Calculated properties

crystal, space group, case, functional, remark, result
defect complex of an oxygen vacancy and an added hydrogen atom near the a-HfO2/a-InGa3Zn2O8 heterointerface, -, 0.7 Å into the a-InGa3Zn2O8 from interface 1, HISS, one site in one model; includes a wider rearrangement of the stack; the passivant doesn't stay bonded at the defect; not checked against measurements, binding energy (positive if bound) relative to a free H atom (charge +1 before and after) 3.51 eV
HfZrO4, Pc, "C on O's site next to interstitial H, polar orthorhombic phase, Hf and Zr in alternate (001) planes, charge +3, at a 3-fold site of O, C1 symmetry, local vibrational mode: the highest of 5, mainly a stretch of C-H", r2SCAN, the structure may be metastable in r2SCAN, isotope shift of the harmonic wavenumber (D in place of the defect's H) -808.3 cm-1; harmonic H/D wavenumber ratio (D in place of the defect's H) 1.367; isotope shift of the harmonic wavenumber (¹³C in place of ¹²C at the defect's C) -7.5 cm-1